Formula, Space group, System, Method, Remark, Surface energy per unit area [J/m2]
PdAu2Zn6, C2/m, "(100) surface, 16.7 Å film", optPBE-vdW, doubtful: it includes the strain energy of another functional's geometry, 1.1
intermetallic Hf5Zn(110), P4/mmm, slab thickness = 4.4 Å, LDA, doubtful: it includes the strain energy of another functional's geometry, 2.0
ordered InAs0.5Sb0.5(110), Pmc2_1, slab thickness = 7.7 Å, HSEsol, doubtful: it includes the strain energy of another functional's geometry, 0.4
zircon-type ScAsO4(110), I4_1/amd, slab thickness = 7.1 Å, r²SCAN, -, 1.0
MnCoGe (manganese cobalt germanide), P6_3/mmc, "(10-10) facet, slab thickness = 7.0 Å", r²SCAN, doubtful, 1.8
HfWO4 (hafnium tungsten oxide), I4_1md, "(110) facet, slab thickness = 7.2 Å", r²SCAN, -, 1.3
intermetallic HfRuPdGa(100), I-4m2, slab thickness = 4.2 Å, HSEsol, doubtful: it includes the strain energy of another functional's geometry, 2.0
LaCuAuGe2 (lanthanum copper gold germanide), I-4m2, "(100) facet, slab thickness = 10.7 Å", SevenNet-0 (machine-learned potential), -, 0.8